formula  symmetry  case  theory  remark  result
Ti3V2Ge3  P63/mcm  (0001) surface  r2SCAN meta-GGA  -  adsorption energy of whole NH3 in r2SCAN -1.12 eV
NiSc₇W₁₂O₄₈  P1  -  r2SCAN meta-GGA  the magnetic order is undecided  largest atomic moment 2.08 μB; magnetisation 0.03 T; lead of parallel spins over the best other order 0.0 meV per magnetic atom
La₂AgCuW₄O₁₆  P1  -  HSE06 hybrid DFT  -  net magnetic moment 0.00 μB/atom
Pt₃Cd  Cmmm  (100) facet  r2SCAN meta-GGA  -  surface energy 1.49 J/m2
AgAuTe4  P2/c  -  r2SCAN+rVV10  -  formation energy -0.08 eV/atom
AcN  P63mc  -  r2SCAN meta-GGA  -  shear modulus 18 GPa; Young's modulus 50 GPa
LiTiO₂  I4₁/amd  -  r2SCAN meta-GGA  -  shear modulus 126 GPa; Young's modulus 304 GPa
La3AlO  Pm-3m  -  r2SCAN+rVV10  -  surface energy of the lowest termination of the easiest face 1.02 J/m²; work function of the lowest termination of the easiest face 2.55 eV